DFT results

[PBE] Fe2Ni2Co [I4/mmm, tetragonal]: energy of formation = 0.0 eV per atom
[PBEsol] GeSi2O6 [C222, orthorhombic], +1% (010) biaxial strain: calculated smallest direct gap = 4.599 eV
[BLYP] NiPtGe [P3m1, trigonal]: density of states within about 0.2 eV of the Fermi level = 0.472 states/eV per atom
[PW91] GeSe, sheet, -0.8% biaxial strain in its plane: energy relative to the unstrained cell = 1.221 meV/atom, mean in-plane stress, positive in tension = -0.466 N/m
[PBEsol+SOC] Co2IrTa [P4/mmm, tetragonal]: density of states within about 0.2 eV of the Fermi level = 0.804 states/eV per atom, mean Fermi velocity = 3.055 10⁵ m/s
[PBE] Co6Cr6B [Fd-3m, cubic]: largest spin moment on one atom = 0.000 μB
[PBE] CuTi [R-3m, rhombohedral]: lattice constant a = 2.711 Å, lattice constant c = 13.73 Å, density = 6.351 g/cm³, mean distance to the nearest neighbour = 2.711 Å, shortest distance from Cu to another atom = 2.711 Å [lab value: CuTi (amorphous): density 6.25 g/cm³]
[MACE-MPA-0 (machine-learned potential)] ordered In1.5Ga0.5S3 [R3, rhombohedral], -3% (0001) biaxial strain: energy relative to the unstrained cell = 19.28 meV/atom, mean in-plane stress, positive in tension = -4.900 GPa
[PET-MAD-S 1.6 (machine-learned potential)] GeHf2N4 [P21/m]: energy of formation = -1.2 eV per atom
[AM05] GaP [R-3m], +2% biaxial strain in the (11-20) plane: energy relative to the unstrained cell = 8.805 meV/atom, mean in-plane stress, positive in tension = 3.258 GPa
[PBE+D3(BJ)] SnO [Pmn21, orthorhombic] (remark: doubtful): lattice constant a = 3.358 Å, lattice constant b = 5.724 Å, lattice constant c = 3.858 Å
[LDA+U] ordered Ta0.5Nb0.5VO5 [Amm2, orthorhombic], +2% (001) biaxial strain (remark: doubtful): hole mass (harmonic mean over directions) = 2.619 m_e